r2SCAN+U+rVV10 run on Ca2O6TiW (#14), (11-3) slab finished: surface energy σ = 1.51 J m⁻²
DFT-r2SCAN run on Au3Ca3In (#63), (021) slab finished: surface energy σ = 0.74 J m⁻²
r2SCAN+rVV10 run on Li2Nb3O10Sr2 (#139), (102) slab finished: surface energy σ = 1.30 J m⁻²
DFT-r2SCAN run on MgCdSi2P4 (I-4), (102) surface finished: surface energy σ = 0.88 J m⁻²
r2SCAN+rVV10 run on Au2Pa (#191), (10-12) slab finished: surface energy σ = 1.81 J m⁻²
DFT-r2SCAN run on B19 MoRh (Pmma), (011) surface finished: surface energy σ = 2.68 J m⁻²
DFT-r2SCAN run on Ge4Ir3 (#12), (11-1) slab finished: surface energy σ = 1.29 J m⁻²
DFT-r2SCAN run on InMg8 (#139), (110) slab finished: surface energy σ = 0.78 J m⁻²
r2SCAN+rVV10 run on Cu3LuPt2 (#160), (01-15) slab finished: surface energy σ = 2.02 J m⁻²
r2SCAN+rVV10 run on CdCs2Te2 (#72), (130) slab finished: surface energy σ = 0.23 J m⁻²
DFT-r2SCAN run on Co3Al3Si4 (Im-3m), (111) surface, no spin finished: surface energy σ = 1.62 J m⁻²
r2SCAN+rVV10 run on YInO3 (Pnma), (110) surface finished: surface energy σ = 1.74 J m⁻²
DFT-r2SCAN run on Fe8Ga (#148), (02-21) slab finished: surface energy σ = 2.44 J m⁻²
DFT-r2SCAN run on Ba3O9Ru2Zr (#194), (11-20) slab finished: surface energy σ = 1.35 J m⁻²
r2SCAN+rVV10 run on O3SZn4 (#121), (110) slab finished: surface energy σ = 1.02 J m⁻²
DFT-r2SCAN run on OZn2Zr4 (#12), (31-1) slab finished: surface energy σ = 1.64 J m⁻²
DFT-r2SCAN run on Hf2Ni3Si (#194), (10-10) slab, no spin finished: surface energy σ = 2.32 J m⁻²
DFT-r2SCAN run on Be32AsSe31 (P-43m), (110) surface finished: surface energy σ = 0.56 J m⁻²
DFT-r2SCAN run on N2W (#181), (11-23) slab (remark: may be polar) finished: surface energy σ = 1.53 J m⁻²
DFT-r2SCAN run on Cu8In7S8ScSe8 (#5), (22-1) slab finished: surface energy σ = 0.47 J m⁻²
DFT-r2SCAN run on Bi2PtZr6 (#189), (11-21) slab finished: surface energy σ = 1.49 J m⁻²
r2SCAN+U+rVV10 run on low-temperature O5V3, (10-1) slab finished: surface energy σ = 1.65 J m⁻²
r2SCAN+rVV10 run on Ga3Zr2 (#43), (120) slab finished: surface energy σ = 1.88 J m⁻²
DFT-r2SCAN run on AsO5Sb (#19), (001) slab finished: surface energy σ = 1.05 J m⁻²